Calculated properties

formula & space group & system & theory & remark & result \\
\hline
tetragonal AlF$_6$Rb$_3$ & I4/mmm, #139 & - & HSE06 & - & calculated lowest direct band-gap energy E$_{dir}$ 7.568 eV \\
Ba3Sc2Bi4 & C2/m & -1.5% biaxial strain in the (100) plane & WC & doubtful & hole eff. mass (directional harmonic avg.) 0.686 m_0 \\
tetragonal MnPb$_4$Rh$_2$ & P4/mmm, #123 & - & HSE06 & not the ground state & bulk elastic modulus 85 GPa \\
rhombohedral Ga$_2$Ge$_3$S$_3$Te$_3$ & R3m, #160 & - & HSE06 & - & calculated electronic band gap 0.0 eV \\
rhombohedral Cl$_6$LuNa$_3$ & R$\bar{3}$, #148 & - & WC & - & E$_f$ -2.1 eV per atom \\
Ba3SrAu2O & C2/m & -0.5% uniaxial strain along [010] & vdW-DF-cx & - & density of states within about 0.2 eV of the Fermi energy 0.750 states/eV per atom \\
tetragonal ditantalum boride (Ta$_2$B) & I4/mcm, #140 & - & PBEsol & doubtful: two programs disagree under PBEsol & index of refraction at 589 nm 3.631; optical extinction coefficient at a wavelength of 589 nm 2.614; optical extinction coefficient at a wavelength of 193 nm 1.885 \\
tetragonal Au$_3$V & I4/mmm, #139 & - & mBEEF & not the ground state & calculated electronic band gap 0.0 eV \\